Calculated properties

Crystal & Symmetry & Theory & Remark & Calculated electronic band gap [eV] \\
\hline
TiBr$_{2}$ & #164 & PBEsol & it relaxed far from the starting structure & 0.0 \\